DFT results

Compound & Symmetry & System & Method & Remark & Result \\
\hline
orthorhombic BaSrTiSnO6 & Pmmm & - & r²SCAN & doubtful: it includes the strain energy of another functional's geometry & ΔE_mix vs. P4/mmm Ba2TiSnO6 and P4/mmm Sr2TiSnO6 3.479 meV/atom \\
tetragonal strontium hafnium ruthenium oxide (Sr2HfRuO6) & I4/m & substitutional fluorine impurity at the oxygen site (6-fold site), 16.7% F substitution & GGA-PBE & - & M_tot per cell 0.998 Bohr magnetons; largest local spin magnetic moment μ_spin 0.739 Bohr magnetons \\